Computed values

LAK with a full core hole on r2SCAN geometries run on amorphous InGaZnO₄, O atom (neighbours Ga at 1.85 Å (which has 5 O), In at 2.08 Å (4 O), In at 2.10 Å (6 O); 3.79 Å from the defect) at an O vacancy (charge 0; the missing O was bonded to 3 In and 1 Ga; nearest metals In at 1.9 Å, In at 2.0 Å, In at 2.5 Å, Ga at 2.5 Å and Ga at 2.9 Å) (remark: such values missed their lab check; a learned potential made the glass) finished: shift of the onset of the O K-edge absorption (relative to the same atom without the defect) = 0.14 eV, shift of the centroid of the O K-edge absorption (relative to the same atom without the defect) = 0.12 eV